Simulation summary

* ordered W$_{0.25}$Mo$_{0.75}$Se$_2$ (No. 187), uniaxial ε_[1-100] = +1%, ε$_⊥$ = 0: rev-vdW-DF2 energy relative to the unstrained structure 1.131 meV per atom, uniaxial stress (tension positive) 1.702 GPa
* C, 2D form, uniaxially strained in-plane by +2%, normal to a shortest lattice vector, remaining dimensions unchanged: PET-OMAD-S (machine-learned potential) lowest q = 0 optical phonon frequency ν$_{opt}$ (minus sign if imaginary) 880.0 1/cm